{"formula": "rock-salt EuSe", "xc": "BLYP", "TO phonon at Γ [cm⁻¹]": 114, "experiment": "zone-centre TO phonon 134 cm⁻¹ (cubic, 2 K, IR measurement)"}
{"formula": "rock-salt PbS", "xc": "r²SCAN+D4", "TO phonon at Γ [cm⁻¹]": 52.5, "experiment": "zone-centre TO phonon 8.2 meV (far-infrared reflection)"}
{"formula": "NaCl-type SrSe", "xc": "r²SCAN+D4", "TO phonon at Γ [cm⁻¹]": 138, "experiment": "zone-centre TO phonon 141 cm⁻¹"}
{"formula": "rock-salt PbTe", "sg": "Fm-3m", "xc": "HSEsol", "TO phonon at Γ [cm⁻¹]": 27.7, "experiment": "zone-centre TO phonon 3.9 meV (far-infrared reflection)"}